Computed values

When wurtzite AlN with Sr on 12.5% of the cation sites and Sn on 12.5% of the cation sites (stress-free, one quasi-random Al36Sr6Sn6N48 cell) is calculated with r²SCAN+rVV10, the effective coordination number of N is 3.5 and the average bond distance of N to its bonded neighbors is 1.930 Å.

When a B atom (bonded to 3 Cl, and to O of the surface) of intact adsorbed BCl3 on amorphous SiO2 with a surface OH density of 4.1 nm⁻² (coverage 0.69 per nm²) is calculated with PBEsol ΔSCF on r²SCAN+rVV10 geometries (remark: its lab check passed, but had no case like this; one small patch, and a learned potential made the glass; the surface is metastable, as it has a lower form), the B 1s XPS peak position on a binding-energy scale zeroed at the adsorbate-free surface's vacuum level and calibrated with one measured line is 199.12 eV.

We ran transition-state theory on CCSD(T)//PBE0-D3(BJ) on the gas-phase reaction Sn(NMe2)4 + HF → SnF(NMe2)3 + HNMe2 (remark: not checked against measurements; the reactants first form a complex; the barrier from the reactants' complex may be much higher) and found that its log10 of the pseudo-first-order rate constant in s⁻¹ at 100 Pa of co-reactant and 400 °C is 6.7.

We ran transition-state theory on r²SCAN+rVV10 on tricarbonyl(trimethylenemethane)ruthenium adsorbed on a full inhibitor layer of hexafluoroacetylacetone (enol) (bound by Hhfac → C5HO2F6* + ½ H2; 2.7 per nm²) on bare Cu(111) (1.48 nm² cell, gas at 10 Pa) (remark: not checked against measurements; with estimated vibrations) and found that its log10 of the equilibrium fractional coverage of the molecular (non-dissociated) precursor state at 250 °C, ignoring its reactions is -10.0.